Crystal & Space group & System & Functional & Remark & Result \\
\hline
MgRuAs(10$\bar{1}$0) & P$\bar{6}$2m & 11.6 Å thick layer & HSE12 & doubtful: it includes the strain energy of another functional's geometry & surface formation energy 1.6 J/m^2 \\
Ag$_2$Al(100) & P4/nmm & 10.0 Å thick layer & r2SCAN & - & work function Φ 4.2 eV \\
WCr$_4$Ga & F$\bar{4}$3m & - & r2SCAN & - & density of electronic states g(E) within roughly 0.4 eV on either side of the Fermi level 0.618 states/eV per atom \\
Cs$_2$PdAuO$_4$ & Amm2 & Cs$_{\mathrm{i}}^{0}$, supercell size: 32 atoms, reference: pure elements & PBEsol & - & energy of formation -1.8 eV \\
Cs$_2$PdSb$_2$ & Cmcm & - & HSE06 & - & mean atomic volume 40 A^3/atom \\
W2RuNi & I4/mmm & (100) surface, 7.6 Å film & r2SCAN & - & calculated band gap E$_g$ 0.0 eV \\
Rb$_2$NiCl$_5$ & I4mm & - & WC & - & calculated band gap E$_g$ 0.5 eV \\
La$_3$Rh$_7$Au$_2$ & C2/m & V$_{\mathrm{Rh}}^{0}$ (7-fold site), supercell of 36 atoms & HLE17 & - & density of electronic states g(E) within roughly 0.4 eV on either side of the Fermi level 0.972 states/eV per atom \\